According to r2SCAN molecular dynamics, the recoil ejection of SiF3 from the surface of initially bare Si(100), with buckled dimers (p(2×2)), then modified (added HF: 6.8 per nm²) (kick along the outward normal to the group SiF3 as a whole, which has 1 Si-Si bond to the surface and whose Si lies 1.17 Å below the highest atom, 1.18 nm² cell at 0 K, one trajectory after a recoil of 4.895 eV) has a force pulling the SiF3 back (at 16.3 fs) of 2.04 eV/Å, a force pulling the SiF3 back (at 34.3 fs) of 2.28 eV/Å, a force pulling the SiF3 back (at 53.8 fs) of 2.17 eV/Å, a force pulling the SiF3 back (at 82.3 fs) of 1.73 eV/Å and a force pulling the SiF3 back (at 122.8 fs) of 0.58 eV/Å.